{"formula": "PdTaNbS6", "sg": "Cm", "xc": "r²SCAN+rVV10", "magnetic moment [μB/atom]": 0.00}